- Sc3MnAl3Si2 (space group P-62m), neutral Al vacancy, Al-rich: r2SCAN (remark: ends as Mn on Al's site beside a vacancy of Mn) change of net moment 1 μB